Simulation summary

Formula  Symmetry  System  Functional  Remark  Specific surface energy [J/m²]
GaV5C2  #71  (011) slab  DFT (r2SCAN)  -  2.59
RuNiNd  #74  (001) slab  DFT (r2SCAN)  -  1.60
VSe2I2  C2/m  (010) surface  r2SCAN+D4  -  0.16
TiVRe2  Fm-3m  (100) surface  DFT (r2SCAN)  -  3.57
Ni3Mg2Si Laves phase  -  (0001) slab, no spin  r2SCAN+rVV10  -  2.14
Mo4N3  #139  (110) slab  DFT (r2SCAN)  perhaps lowered by a distortion  1.43
Ir2MnTi  #123  (211) slab  DFT (r2SCAN)  -  2.62
PaIr3  Pm-3m  (111) surface  DFT (r2SCAN)  -  2.30
Zr5Mg2O12  #2  (112) slab  DFT (r2SCAN)  -  0.94
GaMg2CuS4  #31  (120) slab  DFT (r2SCAN)  -  0.57
YRa5O6  #12  (021) slab  DFT (r2SCAN)  -  0.32
D022 VAl3  I4/mmm  (101) surface  DFT (r2SCAN)  -  2.03